1. diamond cubic Si, (110) facet, H-terminated 3.8 Å slab: SCAN ionization energy 5.31 eV